Computed values

We ran r2SCAN on tetragonal Al₅LiMo₂ (P4/mmm) and found that its slope of wavenumber versus pressure for the highest mode at the Brillouin zone centre is 4.59 cm⁻¹ per GPa, its mode Grüneisen parameter γ_i for the highest zone-centre optical mode is 1.21, its pressure slope dν/dP of the highest-wavenumber Raman band is 4.39 cm⁻¹ per GPa, its min. mode Gruneisen parameter at Γ (wavenumbers over 50 cm⁻¹) is 1.20 and its bulk modulus K under hydrostatic loading is 137 GPa.
We ran r2SCAN on AlNbO4 (I41md) and found that its slope of wavenumber versus pressure for the highest mode at the Brillouin zone centre is 4.82 cm⁻¹ per GPa, its mode Grüneisen parameter γ_i for the highest zone-centre optical mode is 1.26, its pressure slope dν/dP of the highest-wavenumber Raman band is 4.82 cm⁻¹ per GPa, its min. mode Gruneisen parameter at Γ (wavenumbers over 50 cm⁻¹) is -4.05, its bulk modulus K under hydrostatic loading is 226 GPa and its frequency of the highest optical mode at q = 0 neglecting LO–TO splitting is 866 cm-1.
When ilmenite-type zinc tin trioxide is calculated with r2SCAN, the slope of wavenumber versus pressure for the highest mode at the Brillouin zone centre is 4.87 cm⁻¹ per GPa, the mode Grüneisen parameter γ_i for the highest zone-centre optical mode is 1.28, the pressure coefficient of the highest-frequency Raman-active mode is 4.87 cm⁻¹ per GPa, the min. mode Gruneisen parameter at Γ (wavenumbers over 50 cm⁻¹) is 0.45, the bulk modulus K under hydrostatic loading is 166 GPa and the frequency of the highest optical mode at q = 0 neglecting LO–TO splitting is 633 cm-1.
When Na2MgGeO4 (Pc) is calculated with r2SCAN, the slope of wavenumber versus pressure for the highest mode at the Brillouin zone centre is 5.74 cm⁻¹ per GPa, the mode Grüneisen parameter γ_i for the highest zone-centre optical mode is 0.53, the pressure slope dν/dP of the highest-wavenumber Raman band is 5.74 cm⁻¹ per GPa, the min. mode Gruneisen parameter at Γ (wavenumbers over 50 cm⁻¹) is -0.33 and the bulk modulus K under hydrostatic loading is 73 GPa.
We ran r2SCAN on hexagonal ScAlO₃ (scandium orthoaluminate) (P6₃/mmc) and found that its slope of wavenumber versus pressure for the highest mode at the Brillouin zone centre is 5.31 cm⁻¹ per GPa, its mode Grüneisen parameter γ_i for the highest zone-centre optical mode is 1.41, its pressure slope dν/dP of the highest-wavenumber Raman band is 4.27 cm⁻¹ per GPa, its min. mode Gruneisen parameter at Γ (wavenumbers over 50 cm⁻¹) is 0.62, its bulk modulus K under hydrostatic loading is 213 GPa and its frequency of the highest optical mode at q = 0 neglecting LO–TO splitting is 800 cm-1.
When cubic CuH₃Na (Pm-3m) is calculated with r2SCAN, the slope of wavenumber versus pressure for the highest mode at the Brillouin zone centre is 31.05 cm⁻¹ per GPa, the mode Grüneisen parameter γ_i for the highest zone-centre optical mode is 1.71, the min. mode Gruneisen parameter at Γ (wavenumbers over 50 cm⁻¹) is 0.31, the bulk modulus K under hydrostatic loading is 74 GPa and the frequency of the highest optical mode at q = 0 neglecting LO–TO splitting is 1341 cm-1.
When cubic H₄Ni₃ (Pm-3m) is calculated with r2SCAN, the slope of wavenumber versus pressure for the highest mode at the Brillouin zone centre is 9.59 cm⁻¹ per GPa, the mode Grüneisen parameter γ_i for the highest zone-centre optical mode is 1.81, the min. mode Gruneisen parameter at Γ (wavenumbers over 50 cm⁻¹) is 0.23, the bulk modulus K under hydrostatic loading is 187 GPa and the frequency of the highest optical mode at q = 0 neglecting LO–TO splitting is 990 cm-1.
We ran r2SCAN on rhombohedral N₂ThZn (R-3m) and found that its slope of wavenumber versus pressure for the highest mode at the Brillouin zone centre is 6.36 cm⁻¹ per GPa, its mode Grüneisen parameter γ_i for the highest zone-centre optical mode is 1.13, its pressure slope dν/dP of the highest-wavenumber Raman band is 6.36 cm⁻¹ per GPa, its min. mode Gruneisen parameter at Γ (wavenumbers over 50 cm⁻¹) is -0.04, its bulk modulus K under hydrostatic loading is 132 GPa and its frequency of the highest optical mode at q = 0 neglecting LO–TO splitting is 743 cm-1.
We ran r2SCAN on tetragonal YPt₂B₂C (yttrium platinum borocarbide) (I4/mmm) and found that its slope of wavenumber versus pressure for the highest mode at the Brillouin zone centre is 6.76 cm⁻¹ per GPa, its mode Grüneisen parameter γ_i for the highest zone-centre optical mode is 1.08, its pressure slope dν/dP of the highest-wavenumber Raman band is 5.00 cm⁻¹ per GPa, its min. mode Gruneisen parameter at Γ (wavenumbers over 50 cm⁻¹) is 0.81 and its bulk modulus K under hydrostatic loading is 217 GPa.
When tetragonal RbAsO₂ (rubidium metaarsenite) (I-4) is calculated with r2SCAN, the slope of wavenumber versus pressure for the highest mode at the Brillouin zone centre is 6.76 cm⁻¹ per GPa, the mode Grüneisen parameter γ_i for the highest zone-centre optical mode is 0.19, the pressure slope dν/dP of the highest-wavenumber Raman band is 6.76 cm⁻¹ per GPa, the min. mode Gruneisen parameter at Γ (wavenumbers over 50 cm⁻¹) is 0.07, the bulk modulus K under hydrostatic loading is 24 GPa and the frequency of the highest optical mode at q = 0 neglecting LO–TO splitting is 823 cm-1.
We ran r2SCAN on iridarsenite (iridium diarsenide) and found that its slope of wavenumber versus pressure for the highest mode at the Brillouin zone centre is 2.56 cm⁻¹ per GPa, its mode Grüneisen parameter γ_i for the highest zone-centre optical mode is 1.34, its pressure slope dν/dP of the highest-wavenumber Raman band is 2.56 cm⁻¹ per GPa, its min. mode Gruneisen parameter at Γ (wavenumbers over 50 cm⁻¹) is 0.50, its bulk modulus K under hydrostatic loading is 167 GPa and its frequency of the highest optical mode at q = 0 neglecting LO–TO splitting is 318 cm-1.
We ran r2SCAN on orthorhombic K₂TiO₃ (potassium metatitanate) (Cmcm) and found that its slope of wavenumber versus pressure for the highest mode at the Brillouin zone centre is 6.36 cm⁻¹ per GPa, its mode Grüneisen parameter γ_i for the highest zone-centre optical mode is 0.47, its pressure slope dν/dP of the highest-wavenumber Raman band is 6.36 cm⁻¹ per GPa, its min. mode Gruneisen parameter at Γ (wavenumbers over 50 cm⁻¹) is 0.21, its bulk modulus K under hydrostatic loading is 60 GPa and its frequency of the highest optical mode at q = 0 neglecting LO–TO splitting is 818 cm-1.